hexagonal SnNb₄C₂P (P-6m2) by r2SCAN -> ω_p 4.83 eV, rms Fermi velocity ⟨v_F²⟩^(1/2) 5.50 ×10⁵ m/s, product of electrical resistivity ρ and carrier mean free path λ 12.5 ×10⁻¹⁶ Ω m², ħω_p,min 3.43 eV, largest principal value of ω_p 5.40 eV, ρλ product along the best axis 10.2 ×10⁻¹⁶ Ω m²
TlUCl5 (C2/c) by r2SCAN+U -> average QTAIM charge of Tl 0.82 e, average QTAIM charge of U 2.43 e, average QTAIM charge of Cl -0.65 e